| Formula | Space group | expt. | Method | Result |
|---|---|---|---|---|
| Ba2FeTaO6 | Fm-3m | - | r2SCAN+U | density 7.54 g/cm³; energy above competing phases -51 meV/atom |
| cubic Hf3N4 | I-43d | density = 13.06 g/cm³ (cubic (c-Hf3N4)) | r2SCAN+rVV10 | density 13.15 g/cm³; energy above competing phases 63 meV/atom; cohesive energy 7.49 eV/atom |
| Gd2O3 | R-3c | Gd2O3 (Ia-3): density = 7.41 g/cm³ (288 to 298 K) | PBE | density 7.74 g/cm³; energy above competing phases 52 meV/atom; cohesive energy 6.76 eV/atom |
| RbMnAs | P4/nmm | - | r2SCAN+rVV10 | density 4.58 g/cm³; energy above competing phases -153 meV/atom; cohesive energy 3.11 eV/atom |